We ran HSE06 on Ti4C3O (space group Pm-3m, No. 221) and found that its computed E_gap is 0.00 eV.
When a nanosheet of BaPb2C2O6F2 (space group R-3m, No. 166) (2L) is calculated with r²SCAN+rVV10, the computed E_gap is 4.50 eV.